YGe2 in No. 65 by r²SCAN -> occupation n_4d per Y atom 2.1, DOS-weighted average of E − E_F over occupied Y 4d states -2.39 eV, occupation n_4s per Ge atom 1.4, DOS-weighted average of E − E_F over occupied Ge 4s states -8.19 eV, occupation n_4p per Ge atom 2.7, DOS-weighted average of E − E_F over occupied Ge 4p states -2.53 eV
rruffite (Ca2Cu(AsO4)2·2H2O) by r²SCAN -> d_NN(H–O) 0.98 Å, d_NN(As–O) 1.67 Å, d_NN(Cu–O) 1.93 Å, d_NN(Ca–O) 2.38 Å
C13H12N2O3 in No. 2 by r2SCAN+rVV10 shifted to the HSE06 gap -> principal refractive index at 589 nm (35° from b) 1.71, real part of the refractive index at 589 nm with the electric field 55° off the a axis 1.75, RI at 589 nm (29° from the c axis) 1.98
Y6NiS5 in C2/m by r²SCAN -> C46 14.6 GPa
LaPt4Au in No. 216 by r²SCAN -> interband ε_2 at 0.5 eV 37, interband ε_2 at 0.75 eV 31, interband ε_2 at 1 eV 35, interband ε_2 at 1.25 eV 28, interband ε_2 at 1.5 eV 21, interband ε_2 at 2 eV 16
Sc5InGe2 in No. 140 by r²SCAN -> V_zz(In) -1.03 ×10²¹ V/m², electric field gradient asymmetry η at the indium nucleus 0.00, magnitude of the In quadrupole coupling constant 19.2 MHz, highest NQR transition frequency for In 3.19 MHz, V_zz(Ge) 5.15 ×10²¹ V/m², electric field gradient asymmetry η at the germanium nucleus 0.43
CrNpCl6 in C2/m by r2SCAN+U+rVV10 -> d_NN(Cr–Cl) 2.37 Å, d_NN(Np–Cl) 2.67 Å
MgFe3B2 in No. 181 by r²SCAN -> ρ × λ (worst axis) 33.8 ×10⁻¹⁶ Ω m², current spin polarisation P -2 %
Sc4ZrRh5 in No. 123 by r²SCAN -> interband ε_2 at 3 eV 7.1, interband ε_2 at 5 eV 13
Ag3OsF8 in No. 3 by r2SCAN+rVV10 -> conduction-band effective mass along b 15 m0
Tl2Cu2MnS4 in No. 12 by HSE -> calculated VBM–CBM gap 0.00 eV
V2Rh9Zn in P4/mmm by r²SCAN -> 450 nm reflectance 74 %, 550 nm reflectance 77 %, 633 nm reflectance 76 %, 650 nm reflectance 75 %